We ran r²SCAN+SOC on Au2Cu4Sn3Bi3 (P3m1) and found that its density of states within about 0.4 eV of the Fermi level is 0.392 states/eV per atom.
When the (110) surface of Fe2CuAl3 (P4/mmm) (6.1 Å film) is calculated with HSE06, the magnetic moment is 0.83 μB/atom.
We ran r²SCAN+rVV10 on SrScCuTe3 (P21/m) and found that its electron effective mass is 0.54 m_e.
When a LaRhPdIn2(100) slab (P4/nmm) (thickness t = 9.1 Å) is calculated with PBEsol, the work function is 3.83 eV.